Simulation summary

compound & symmetry & case & method & result \\
\hline
TiHfSe$_{2}$Te$_{2}$ & P-3m1 & +0.5% uniaxial strain along [11-20] & HSE06+D3(BJ) & lowest q = 0 optical phonon frequency ν$_{opt}$ (minus sign if imaginary) 36.30 cm⁻¹ \\
CsInS2 & R-3m & - & vdW-DF2 & modulus of rigidity (Hill average) 15.61 GPa; E$_{VRH}$ 41.04 GPa; stiffness matrix element C11 51.52 GPa; stiffness matrix element C12 31.75 GPa; stiffness matrix element C13 23.09 GPa \\